Simulation summary

compound	symmetry	system	theory	remark	isotropic ⁶³Cu HFCC [MHz]
monoclinic HfO2	P21/c	Si on Hf's site next to interstitial Cu, charge 0, spin 1/2, about C1 symmetry, nucleus: Cu with 5 O at 2.02 to 2.23 Å, 1 Si at 2.16 Å and 2 Hf at 2.71 to 2.81 Å, part of the defect and with the most spin	DD-PBE0 on HSE06 geometries	transition-metal guests' couplings missed their lab check; much of the isotropic part may be the PAW potential's error; the orbital term is left out, and may be large	433
tetragonal HfSiO<sub>4</sub> (hafnium orthosilicate)	I4<sub>1</sub>/amd	substitutional Cu on the Hf site, charge 0, spin 3/2, about Cs symmetry, nucleus: Cu with 6 O at 1.98 to 2.18 Å, part of the defect and with the most spin	r2SCAN on HSE06 geometries	transition-metal guests' couplings missed their lab check; a lower, rearranged state exists; the ground state is unsure; much of the isotropic part may be the PAW potential's error; the orbital term is left out, and may be large	-150
zinc-blende gallium(III) phosphide	-	substitutional Cu on the Ga site, charge 0, spin 1, about C3v symmetry, nucleus: Cu with 4 P at 2.27 to 2.32 Å, part of the defect and with the most spin	r2SCAN on HSE06 geometries	transition-metal guests' couplings missed their lab check; sensitive to the k-mesh; much of the isotropic part may be the PAW potential's error; rough, as it's sensitive to the k-mesh; the orbital term is left out, and may be large	-73.7
wurtzite zinc(II) oxide	-	defect pair of substitutional Cu on the Zn site and substitutional Sn on the Zn site, charge +2, spin 1/2, about C1 symmetry, nucleus: Cu with 4 O at 1.89 to 2.30 Å, part of the defect and with the most spin	r2SCAN on HSE06 geometries	transition-metal guests' couplings missed their lab check; much of the isotropic part may be the PAW potential's error; the orbital term is left out, and may be large	-232